* Zr₅ThN₅ (space group C2/m, no. 12): r2SCAN theoretical density 8.01 g cm⁻³, energy relative to the most stable decomposition products 112 meV atom⁻¹, cohesion energy 6.97 eV atom⁻¹, electronic density of states at the Fermi level N(EF) 0.40 per eV per atom